With r²SCAN, we obtain for an O atom (bonded to 2 In and 1 Ga; 3.11 Å from the defect) at interstitial H (charge -1; as a hydroxyl; nearest metals In at 2.5 Å, In at 2.7 Å, Zn at 2.7 Å, In at 2.7 Å and In at 2.9 Å) in low-density amorphous InGaZnO4 (5.53 g/cm³) (remark: not checked against measurements; a learned potential made the glass; metals trap two of the electrons, and in HSE06 such forms are almost never as stable as charge +1; includes a lasting rearrangement of the glass; without the cell's charged background, about 0.2 eV higher per unit of positive charge; with the core hole its sign may differ) an initial-state contribution to the O 1s binding energy shift from the average over O atoms in the defect-free film of -0.11 eV and an O 1s BE shift (initial state only, same atom, defective minus pristine) of -0.43 eV.